band alignment (HSE06, as a correction to r2SCAN) run on (110)-oriented SrTh(BO₃)₂ surface (Pmc2₁), against: GaN (remark: about 1.0 eV more on a face of like energy) finished: valence-band discontinuity ΔEv seen by holes from GaN (HSE06 hybrid functional) = -0.48 eV, minimum carrier injection barrier from GaN at the lowest-energy surface in HSE06 = -0.48 eV
band alignment (HSE06, as a correction to r2SCAN) run on (001)-oriented Sr₂HfGeO₆ surface (I4/m) (remark: from the mean of two faces 2.0 eV apart; about 1.9 eV more on a face of like energy) finished: valence-band discontinuity ΔEv seen by holes from GaN (HSE06 hybrid functional) = -0.57 eV, minimum carrier injection barrier from GaN at the lowest-energy surface in HSE06 = -0.57 eV
band alignment (HSE06, as a correction to r2SCAN) run on (100)-oriented Sr₅LaAlHf₃Ge₂O₁₈ surface (C2), against: GaN (remark: about 1.2 eV less on a face of like energy) finished: valence-band discontinuity ΔEv seen by holes from GaN (HSE06 hybrid functional) = 1.04 eV, minimum carrier injection barrier from GaN at the lowest-energy surface in HSE06 = 1.04 eV
band alignment (HSE06, as a correction to r2SCAN+rVV10) run on (010)-oriented La₂GaN₃ surface (C2/c), against: GaN (remark: about 1.5 eV more on a face of like energy) finished: valence-band discontinuity ΔEv seen by holes from GaN (HSE06 hybrid functional) = -3.66 eV, minimum band offset relative to GaN (HSE06) = -3.66 eV